compound; symmetry; method; calculated E_gap [eV]
TaV2B6; P6/mmm; r2SCAN meta-GGA; 0.0
Cs2TaAt6; I4/mmm; HSE06 hybrid DFT; 0.9
La₇OsCl₁₂; R3̄, rhombohedral; HSE06 hybrid DFT; 0.3
Rb₃CdH₅; I4/mcm, tetragonal; HSE06 hybrid DFT; 4.2